DFT results

crystal	space group	case	theory	density of states within about 0.4 eV of the Fermi level [states/eV per atom]
intermetallic TiAuZnGa	Pmmm	neutral Ga on the Au site, simulation box of 32 atoms	r²SCAN+SOC	0.517
Nb3GaC2	P63/mmc	-	BEEF-vdW	0.315
intermetallic Ca3Ga5	P2_1/m	Zn dopant on a Ga site (site 1 of 3), on 1 of 20 sublattice sites	N12	0.384
Sn3AsTe2	P-1	Se substituting for Te, 1 in 12	DFT-PBEsol	0.441
intermetallic NiHg4	Im-3m	neutral Hg on the Ni site, simulation box of 25 atoms	DFT-HSE06	0.215
intermetallic Mg3Y2Cu	R-3m	-	DFT-HSE06	0.664
L12 Pt3Sn	Pm-3m	-	HSE03	0.259
intermetallic LuCuIn	P31m	-	DFT-r2SCAN	0.362
IrRh2In3	Cmmm	-	GAM	0.365
Lu8CNO6	Fm-3m	-	SOGGA	0.271
intermetallic NbPd2	Immm	W dopant on a Nb site, x_W = 20%	OFR2	0.617
intermetallic Ir2Rh9Pt	P4/mmm	-	BEEF-vdW	1.356